Calculated properties

crystal & case & method & remark & result \\
\hline
OH-covered a-SiO$_{2}$ with 4.1 OH nm⁻² & reaction O-H* + (O)2WCl3* → (O)3WCl2* + HCl (later ligand exchange; following O-H* + WCl5 → O-WCl4* + HCl and then O-H* + O-WCl4* → (O)2WCl3* + HCl; the grafted W is bonded to two O of the surface), in-plane supercell area 1.45 nm² & r2SCAN+rVV10 & not checked against measurements; one patch of a glass that a learned potential made & reaction energy to the separated products at the best site found 1.03 eV \\
dissociation of adsorbed CHCCCH into adsorbed CHCCC and H on Ru(10$\bar{1}$5) & - & optB88-vdW//rev-vdW-DF2 & not checked against measurements & surface reaction energy ΔE, each adsorbate in its own cell 0.04 eV \\
the reaction WBr5* + SiH3* → WBr4* + SiH3Br* on W(110) & - & optB88-vdW//rev-vdW-DF2 & this method puts whole depositions too far uphill & surface reaction energy ΔE, each adsorbate in its own cell -0.08 eV \\
splitting of CHCO* into co-products CH* and CO* on the (110) face of molybdenum & - & rev-vdW-DF2 & not checked against measurements & surface reaction energy ΔE, each adsorbate in its own cell -0.22 eV \\
the reaction MoO(NH)* → MoO* + NH* on Mo/N-terminated β-Mo2N(001) & - & optB88-vdW//rev-vdW-DF2 & this method puts whole depositions too far uphill & surface reaction energy ΔE, each adsorbate in its own cell 0.90 eV \\
dissociation of adsorbed NCCN into adsorbed CCN and N on Rh(111) & - & RPBE//rev-vdW-DF2 & not checked against measurements & surface reaction energy ΔE, each adsorbate in its own cell -0.95 eV \\
otherwise adsorbate-free Si(001)-(2×1) & reaction SiHCl* → SiCl* + H* (decomposition of an adsorbed fragment; the group's H moves to a surface Si atom that is bonded to its site) bridging neighbouring atoms of two dimers in one row (Si and Si), in-plane supercell area 2.36 nm² & rev-vdW-DF2//r2SCAN+rVV10 & not checked against measurements & best-site reaction energy to the product, among the sites sampled -0.59 eV \\
the reaction Ti(CH3)(Cp)* → Ti(CH3)* + (Cp)* on Si-terminated TiSi(210) (axes b < c < a) & - & r2SCAN+rVV10//rev-vdW-DF2 & this method puts whole depositions too far uphill & surface reaction energy ΔE, each adsorbate in its own cell 1.58 eV \\
reaction Ir(EtCp)(cod)* + O* → Ir(cyclo[C(CHCH3)CHCHCHCH])(cod)* + OH* on Ir(111) & cod: 1,5-cyclooctadiene & rev-vdW-DF2 & this method puts whole depositions too far uphill & surface reaction energy ΔE, each adsorbate in its own cell -2.66 eV \\
fragmentation of adsorbed SiH$_{3}$SiH into SiH$_{3}$ and SiH adspecies on Si-terminated TaSi$_{2}$(10$\bar{1}$2) & - & r2SCAN+rVV10//rev-vdW-DF2 & not checked against measurements & surface reaction energy ΔE, each adsorbate in its own cell -0.24 eV \\
amorphous TiO$_{2}$ film surface with an areal OH density of 4.1/nm² & reaction [C5H7O2]* + MoCl5 → Cl* + [C5H7O2]MoCl4* at a full inhibitor layer of acetylacetone (enol) (bound by Hacac + OH* → C5H7O2* + H2O; 2.0 per nm²), in-plane cell area 1.46 nm² & r2SCAN+rVV10 & not checked against measurements; in the adsorbed product the ligand only bridges to the surface; one patch of a glass that a learned potential made & energy change of reaction from isolated reactants to adsorbed products -1.02 eV \\
the reaction BHCl2* → BHCl* + Cl* on Cu(111) & - & RPBE//rev-vdW-DF2 & not checked against measurements & surface reaction energy ΔE, each adsorbate in its own cell -0.12 eV \\